compound; case; functional; remark; Ec (intrinsic, max. path slope, forward) [MV/cm]; intrinsic Ec from the steepest slope of the path (backward) [MV/cm]
polar orthorhombic (Pca21) Hf0.5Zr0.5O2 with Eu on 12.5% of the cation sites and compensating vacancies on 3.12% of the O sites; stress-free, one quasi-random Hf14Zr14Eu4O62 cell, uniform polarization reversal with oxygen crossing the cation planes, through Pbcm; PBEsol; "the same calculation in r2SCAN+rVV10 missed its lab check; real films switch at far lower fields"; 21.1; 28.0